DFT results

crystal, case, theory, remark, result
amorphous In-Ga-Zn-O (In:Ga:Zn = 1:4:1), "Ga atom (bonded to 4 O; 3.25 Å from the defect) at interstitial H (charge +1; as a hydroxyl; nearest metals Ga at 2.4 Å, Zn at 2.5 Å, Ga at 3.1 Å, Ga at 3.2 Å and Ga at 3.3 Å)", HSE06 on r2SCAN geometries, "such values missed their lab check; a learned potential made the glass; includes a lasting rearrangement of the glass; the sign means little, as η is near 1", C_Q(⁷¹Ga) -10.9 MHz
Ga2O3 with an amorphous structure, "Ga atom (bonded to 5 O at 1.88 to 2.02 Å), defect-free, quenched sample 6", HSE06 on r2SCAN geometries, "such values missed their lab check; a learned potential made the glass; the sign means little, as η is near 1", C_Q(⁷¹Ga) -12.4 MHz
amorphous indium gallium oxide with an atomic In:Ga ratio of 1:5, "Ga atom (bonded to 6 O; to 5 O without the defect; 2.57 Å from the defect) at interstitial H (charge -1; as a hydroxyl; nearest metals Ga at 2.6 Å, In at 2.7 Å, Ga at 2.8 Å, Ga at 3.1 Å and Ga at 3.2 Å)", r²SCAN, "such values missed their lab check; a learned potential made the glass; metals trap two of the electrons, and in HSE06 such forms are almost never as stable as charge +1; includes a lasting rearrangement of the glass", C_Q(⁷¹Ga) 4.0 MHz; asymmetry parameter η of the electric field gradient tensor 0.73